DFT results

With B2GP-PLYP-D3(BJ)//ωB97X-D3(BJ), we obtain for the gas-phase dissociation Mo(PhEt)(CO)2 → Mo(PhEt)(CO) + CO (PhEt: ethylbenzene) (remark: not checked against measurements) a bond strength (BDE, 0 K) of 2.19 eV.
With LAK on r²SCAN geometries, we obtain for an O atom (bonded to 2 Ga and 1 Zn; 2.67 Å from the defect) at interstitial H (charge -1; as H on metal; nearest metals Ga at 1.8 Å, In at 2.0 Å, Ga at 2.9 Å, In at 2.9 Å and In at 3.0 Å) in amorphous InGaZnO$_{4}$ (a-InGaZnO$_{4}$) (remark: such values missed their lab check; a learned potential made the glass; usually not the lowest form at this charge) a ¹⁷O quadrupolar coupling constant C_Q of 3.70 MHz.
With r2SCAN, we obtain for 1/6[11$\bar{2}$](111) slip in Ru (ruthenium metal) in Fm$\bar{3}$m (3% out-of-plane tensile strain, with work against the resulting constant stress counted in the energy) (remark: not checked against measurements) an unstable stacking fault energy γ$_{usf}$ with relaxation only normal to the slip plane of 472 mJ/m², a normalised shear displacement at the peak of the γ-line, out-of-plane relaxation only of 0.48, a τ$_{max}$ (relaxed only along the normal) of 9.97 GPa and a γ-surface energy at the full slip vector, atoms relaxed only perpendicular to the slip plane of -426 mJ/m².
With HSE06, we obtain for interstitial Fe in HfZrO4 in Pc (an ordered alloy, in the lowest form on its migration path) (remark: a rival form or path lies close; not checked against measurements) a relaxation volume of the defect with charge +3, electron chemical potential at the VBM of 17.0 Å^3 and a relaxation volume at charge +3, Fermi level at the bottom of the conduction band of 22.2 Å^3.